DFT results

r2SCAN run on Y3Zn9Al2 (Immm, no. 71), (011) face, Zn-terminated, with YZnAl beneath finished: E_vac − E_F = 3.84 eV
r2SCAN with HSE06 band edges run on Ba2SrO3 (Immm, no. 71), point defect Cr_Sr, growth conditions giving the lowest defect formation energy finished: ΔE_f(q = +4) with the Fermi energy at the VBM = -4.74 eV, ΔE_f(q = +3) with the Fermi energy at the VBM = -4.48 eV, ΔE_f(q = +2) with the Fermi energy at the VBM = -3.17 eV, ΔE_f(q = +1) with the Fermi energy at the VBM = -0.81 eV, ΔE_f(q = 0) with the Fermi energy at the VBM = 2.06 eV, ΔE_f(q = -1) with the Fermi energy at the VBM = 5.32 eV
r2SCAN+rVV10 run on Bi4Sb3Te (Pm, no. 6), (100) face, terminated by 0.5 Te (out of SbTe), with 2 Bi beneath finished: E_vac − E_F = 4.33 eV
HSE06 run on C2H6K3O8P (P-1), (100) surface, ending in H over half a plane of O and K, from the bulk band edges finished: ionisation energy = 5.93 eV
r2SCAN+U run on vanadium(IV) oxide (Pmma, no. 51), point defect Va_O (q = 0), 2e (0.25, 0, 0.95), O-rich environment finished: E_form = 3.13 eV
r2SCAN run on BiHfSbO6 (P-31c, no. 163), (0001) face, terminated by a half layer of Bi, with 3 O beneath finished: shift of the outer Bi atoms toward the vacuum, relative to the slab midplane = -0.40 angstrom
r2SCAN run on La6SbO12 (R-3, no. 148), (21-31) face, O-terminated, with O and 2 O beneath finished: shift of the outer O atoms toward the vacuum, relative to the slab midplane = -0.38 angstrom
r2SCAN with HSE06 band edges run on Mg4ZnO5 (C2/m, no. 12), point defect Zn_i, growth conditions giving the lowest defect formation energy (remark: further charges may be stable) finished: midgap formation energy = 5.59 eV
r2SCAN+U+rVV10 run on MnSb2F12 (P-1), (011) surface, ending in F over F and F finished: shift of the outer F atoms toward the vacuum, relative to the slab midplane = 1.41 angstrom
r2SCAN+U run on BiMnO(AsO4) (P-1) finished: net spin moment = 0.00 μB/atom
r2SCAN run on ThSi2-type yttrium disilicide (I41/amd, no. 141), strontium dissolved at low concentration (remark: it replaces Y; with a chemical potential of -1.93 eV for the replaced atom) finished: dissolution energy from the elemental solute = -1.16 eV
r2SCAN run on tetragonal barium dioxide (I4/mmm, no. 139), (001) face, O-terminated, with Ba beneath finished: shift of the outer O atoms toward the vacuum, relative to the slab midplane = 0.00 angstrom
HSE06 run on hexagonal lanthanum sesquioxide, Va_La–Va_O complex (remark: the host may rearrange around v_La–v_O(+1)) finished: μ_spin(q = +1) = 0 Bohr magnetons
HSE06 run on LaCuS2 (P21/c), La vacancy finished: (-/2-) charge transition level above the VBM = 0.60 eV, (-/2-) charge transition level below the CBM = 1.60 eV, (2-/3-) charge transition level above the VBM = 0.64 eV, (2-/3-) charge transition level below the CBM = 1.55 eV
r2SCAN with HSE06 band edges run on Ba4RhSbO8 (Cmmm, no. 65), point defect Si_Sb, growth conditions giving the lowest defect formation energy (remark: further charges may be stable) finished: ΔE_f(q = -1) with the Fermi energy at the VBM = 3.83 eV
r2SCAN+rVV10 run on C7H7KO6S (P-1, no. 2), (010) face, H-terminated, with O beneath finished: shift of the outer H atoms toward the vacuum, relative to the slab midplane = -0.24 angstrom